{"formula": "ordered Cs0.5Rb0.5Li2Sb", "sg": "Pmm2, #25", "xc": "r2SCAN+rVV10 shifted to the HSE06 gap", "long-wavelength refractive index": 2.47, "high-frequency dielectric constant": 6.10, "refractive index n (λ = 589 nm)": 3.02, "birefringence Δn at long wavelengths": 0.041, "birefringence (λ = 589 nm)": 0.290, "E_onset (direct absorption, α = 1/μm) [eV]": 1.93}
{"formula": "AcScPuO6", "sg": "P-31c, #163", "xc": "r2SCAN shifted to the HSE06 gap", "long-wavelength refractive index": 2.05, "high-frequency dielectric constant": 4.21, "refractive index n (λ = 589 nm)": 2.12, "birefringence Δn at long wavelengths": 0.154, "birefringence (λ = 589 nm)": 0.186, "E_onset (direct absorption, α = 1/μm) [eV]": 2.75}
{"formula": "OsSi2", "sg": "Cmce", "xc": "r2SCAN shifted to the HSE06 gap", "long-wavelength refractive index": 3.84, "high-frequency dielectric constant": 14.7, "refractive index n (λ = 589 nm)": 4.51, "birefringence Δn at long wavelengths": 0.140, "birefringence (λ = 589 nm)": 0.091, "E_onset (direct absorption, α = 1/μm) [eV]": 2.21}
{"formula": "In5Cl4F3", "sg": "C2/m", "xc": "r2SCAN+rVV10 shifted to the HSE06 gap", "long-wavelength refractive index": 2.12, "high-frequency dielectric constant": 4.52, "refractive index n (λ = 589 nm)": 2.28, "birefringence Δn at long wavelengths": 0.096, "birefringence (λ = 589 nm)": 0.139, "E_onset (direct absorption, α = 1/μm) [eV]": 2.63}
{"formula": "BaY2CoO5", "sg": "Pnma, #62", "xc": "r2SCAN+U shifted to the HSE06 gap", "long-wavelength refractive index": 2.01, "high-frequency dielectric constant": 4.04, "refractive index n (λ = 589 nm)": 2.05, "birefringence Δn at long wavelengths": 0.035, "birefringence (λ = 589 nm)": 0.040, "Abbe number (ν_d)": 36}
{"formula": "Gd3InS6", "sg": "Pnnm, #58", "xc": "r2SCAN shifted to the HSE06 gap", "long-wavelength refractive index": 2.70, "high-frequency dielectric constant": 7.27, "refractive index n (λ = 589 nm)": 2.96, "birefringence Δn at long wavelengths": 0.073, "birefringence (λ = 589 nm)": 0.153, "E_onset (direct absorption, α = 1/μm) [eV]": 2.38}
{"formula": "Rb6CaBr8", "sg": "R-3", "xc": "r2SCAN+rVV10 shifted to the HSE06 gap", "long-wavelength refractive index": 1.65, "high-frequency dielectric constant": 2.72, "refractive index n (λ = 589 nm)": 1.67, "birefringence Δn at long wavelengths": 0.001, "birefringence (λ = 589 nm)": 0.002, "Abbe number (ν_d)": 38}
{"formula": "Ca3Mg2Fe(CO3)6", "sg": "P-1", "xc": "r2SCAN+U shifted to the HSE06 gap", "long-wavelength refractive index": 1.68, "high-frequency dielectric constant": 2.81, "refractive index n (λ = 589 nm)": 1.69, "birefringence Δn at long wavelengths": 0.193, "birefringence (λ = 589 nm)": 0.204, "Abbe number (ν_d)": 56}
{"formula": "BaFe2Nb2(PO4)6", "sg": "P21/c, #14", "xc": "r2SCAN+U shifted to the HSE06 gap", "long-wavelength refractive index": 1.78, "high-frequency dielectric constant": 3.16, "refractive index n (λ = 589 nm)": 1.82, "birefringence Δn at long wavelengths": 0.017, "birefringence (λ = 589 nm)": 0.018, "Abbe number (ν_d)": 24}
{"formula": "Li7P3S11", "sg": "P-1, #2", "xc": "r2SCAN shifted to the HSE06 gap", "long-wavelength refractive index": 2.09, "high-frequency dielectric constant": 4.37, "refractive index n (λ = 589 nm)": 2.16, "birefringence Δn at long wavelengths": 0.034, "birefringence (λ = 589 nm)": 0.040, "Abbe number (ν_d)": 21}
{"formula": "Ba2B10O17", "sg": "P-1", "xc": "r2SCAN shifted to the HSE06 gap", "long-wavelength refractive index": 1.63, "high-frequency dielectric constant": 2.65, "refractive index n (λ = 589 nm)": 1.64, "birefringence Δn at long wavelengths": 0.057, "birefringence (λ = 589 nm)": 0.059, "Abbe number (ν_d)": 82}
{"formula": "Tl2BiInBr6", "sg": "R3, #146", "xc": "r2SCAN shifted to the HSE06 gap + spin-orbit coupling", "long-wavelength refractive index": 2.39, "high-frequency dielectric constant": 5.73, "refractive index n (λ = 589 nm)": 2.94, "birefringence Δn at long wavelengths": 0.088, "birefringence (λ = 589 nm)": 0.168, "E_onset (direct absorption, α = 1/μm) [eV]": 1.62}
{"formula": "Zn3B7O13F boracite", "xc": "r2SCAN shifted to the HSE06 gap", "long-wavelength refractive index": 1.65, "high-frequency dielectric constant": 2.73, "refractive index n (λ = 589 nm)": 1.67, "birefringence Δn at long wavelengths": 0.032, "birefringence (λ = 589 nm)": 0.033, "Abbe number (ν_d)": 83}
{"formula": "C22H36N2O8S2", "sg": "P-1, #2", "xc": "r2SCAN+rVV10 shifted to the HSE06 gap", "long-wavelength refractive index": 1.69, "high-frequency dielectric constant": 2.86, "refractive index n (λ = 589 nm)": 1.73, "birefringence Δn at long wavelengths": 0.261, "birefringence (λ = 589 nm)": 0.323, "Abbe number (ν_d)": 20}
{"formula": "C10H9I3N2", "sg": "P-1", "xc": "r2SCAN+rVV10 shifted to the HSE06 gap", "long-wavelength refractive index": 2.27, "high-frequency dielectric constant": 5.15, "refractive index n (λ = 589 nm)": 2.94, "birefringence Δn at long wavelengths": 1.266, "birefringence (λ = 589 nm)": 2.540, "E_onset (direct absorption, α = 1/μm) [eV]": 2.30}
{"formula": "Ca3VCl8", "sg": "R-3m", "xc": "r2SCAN+U+rVV10 shifted to the HSE06 gap", "long-wavelength refractive index": 1.70, "high-frequency dielectric constant": 2.90, "refractive index n (λ = 589 nm)": 1.73, "birefringence Δn at long wavelengths": 0.041, "birefringence (λ = 589 nm)": 0.044, "Abbe number (ν_d)": 46}
{"formula": "C8H13Cl2N5O4Zn", "sg": "P-1, #2", "xc": "r2SCAN+rVV10 shifted to the HSE06 gap", "long-wavelength refractive index": 1.72, "high-frequency dielectric constant": 2.95, "refractive index n (λ = 589 nm)": 1.75, "birefringence Δn at long wavelengths": 0.259, "birefringence (λ = 589 nm)": 0.292, "Abbe number (ν_d)": 27}
{"formula": "Tl2AsOF5", "sg": "I4mm, #107", "xc": "r2SCAN+rVV10 shifted to the HSE06 gap", "long-wavelength refractive index": 1.75, "high-frequency dielectric constant": 3.07, "refractive index n (λ = 589 nm)": 1.79, "birefringence Δn at long wavelengths": 0.029, "birefringence (λ = 589 nm)": 0.037, "Abbe number (ν_d)": 32}
{"formula": "LiSrInO3", "sg": "P21/m, #11", "xc": "r2SCAN shifted to the HSE06 gap", "long-wavelength refractive index": 1.86, "high-frequency dielectric constant": 3.47, "refractive index n (λ = 589 nm)": 1.90, "birefringence Δn at long wavelengths": 0.028, "birefringence (λ = 589 nm)": 0.029, "Abbe number (ν_d)": 35}
{"formula": "LaRhIrO6", "sg": "P-31c", "xc": "r2SCAN shifted to the HSE06 gap", "long-wavelength refractive index": 3.31, "high-frequency dielectric constant": 11.0, "refractive index n (λ = 589 nm)": 1.08, "birefringence Δn at long wavelengths": 0.767, "birefringence (λ = 589 nm)": 1.240, "E_onset (direct absorption, α = 1/μm) [eV]": 1.21}
{"formula": "Li2CaSiS4", "sg": "I-42m", "xc": "r2SCAN shifted to the HSE06 gap", "long-wavelength refractive index": 2.14, "high-frequency dielectric constant": 4.59, "refractive index n (λ = 589 nm)": 2.21, "birefringence Δn at long wavelengths": 0.011, "birefringence (λ = 589 nm)": 0.013, "Abbe number (ν_d)": 23}
{"formula": "NaTlSiF6", "sg": "P312", "xc": "r2SCAN shifted to the HSE06 gap", "long-wavelength refractive index": 1.46, "high-frequency dielectric constant": 2.14, "refractive index n (λ = 589 nm)": 1.48, "birefringence Δn at long wavelengths": 0.000, "birefringence (λ = 589 nm)": 0.001, "Abbe number (ν_d)": 50}
{"formula": "AlAsSe3", "sg": "C2/m, #12", "xc": "r2SCAN+rVV10 shifted to the HSE06 gap", "long-wavelength refractive index": 2.62, "high-frequency dielectric constant": 6.84, "refractive index n (λ = 589 nm)": 2.88, "birefringence Δn at long wavelengths": 0.355, "birefringence (λ = 589 nm)": 0.520, "E_onset (direct absorption, α = 1/μm) [eV]": 2.06}
{"formula": "Li3PmBi2S6", "sg": "C2/m", "xc": "r2SCAN shifted to the HSE06 gap", "long-wavelength refractive index": 2.79, "high-frequency dielectric constant": 7.81, "refractive index n (λ = 589 nm)": 3.06, "birefringence Δn at long wavelengths": 0.133, "birefringence (λ = 589 nm)": 0.182, "Abbe number (ν_d)": 8.4}